DFT results

r2SCAN+D3(BJ) run on Na4O5U (I4/m), (0 0 1)-oriented surface, 6.9 Å thick film finished: ionization potential = 4.08 eV
r2SCAN+rVV10 run on germanium(II) iodide (P63mc), two-dimensional structure, 2-layer finished: ionization potential = 5.97 eV
DFT-HSE06 run on Rb5Au3O2 (Pbam), (100) surface, 14.6 Å film finished: ionization potential = 3.35 eV
DFT-HSE06 run on monoclinic HO2Tb, (0 1 0)-oriented surface, 7.3 Å thick film finished: ionization potential = 4.68 eV
DFT-PBEsol run on ScNbO4 (C2/m), (100) surface, 12.3 Å film finished: ionization potential = 7.56 eV
DFT-HSE06 run on SrNiSi2 (R3m), (11-20) surface, 3.9 Å film finished: ionization potential = 3.55 eV
DFT-PBEsol run on CsRbAuCl (R3m), (11-20) surface, 14.4 Å film finished: ionization potential = 4.64 eV
v2-sregTM run on SSe2Sr3 (Immm), (0 1 0)-oriented surface, 9.2 Å thick film finished: ionization potential = 4.62 eV
rMS-RPBEl run on NaN3 (R-3m), (10-10) surface, 6.3 Å film finished: ionization potential = 5.01 eV
SCAN run on AuC2Rb (P4/mmm), (1 1 0)-oriented surface, 9.5 Å thick film finished: ionization potential = 4.89 eV
DFT (LDA) run on ordered Cs0.6Rb0.4I, film, in (100) orientation,, roughly 8 Å in thickness, a {211} face of the cubic parent, outermost cesium substituted with sodium finished: ionization potential = 6.00 eV
DFT (LDA) run on indium sesquitelluride (R-3c), (0001)-oriented surface, 6.7 Å thick film finished: ionization potential = 5.42 eV
DFT-HSE06 run on BaBi2Zn2 (P-3m1), (10-11)-oriented surface, 3.6 Å thick film finished: ionization potential = 4.15 eV
DFT (LDA) run on AgRbS3 (C2/c), (0 0 1)-oriented surface, 10.5 Å thick film finished: ionization potential = 4.55 eV
DFT-HSE06 run on NdN (Fm-3m), (110) surface, 3.5 Å film finished: ionization potential = 2.48 eV
mBEEF run on YMoN3 (Ama2), (100) surface, 11.2 Å film finished: ionization potential = 4.75 eV
vdW-DF3-opt2 run on CdS2SeZn2 (P63mc), (10-10)-oriented surface, 10.3 Å thick film finished: ionization potential = 5.95 eV
DFT-PBEsol run on α-elemental tin, (3 1 1)-oriented surface, H-capped slab of thickness 7.9 Å finished: ionization potential = 4.86 eV
DFT-r2SCAN run on Ti2N2O (Cmc21), (010) surface, 12.0 Å film finished: ionization potential = 4.88 eV
DFT-HSE06 run on FO7Ta3 (Cmmm), (0 1 0)-oriented surface, 5.3 Å thick film finished: ionization potential = 6.88 eV
HSE06@PBE run on Br3InMg (Pnma), (0 0 1)-oriented surface, 22.7 Å thick film finished: ionization potential = 6.15 eV
DFT-HSE06 run on AlO3Si, film, in (10-10) orientation,, film thickness ~8 Å, plane indexed on the ordered lattice finished: ionization potential = 6.79 eV
r2SCAN+D3(BJ) run on HfSSe (C2/m), two-dimensional structure, 2-layer finished: ionization potential = 6.13 eV
DFT (LDA) run on calcium silicon nitride (I-42d), (1 1 0)-oriented surface, 9.2 Å thick film finished: ionization potential = 4.42 eV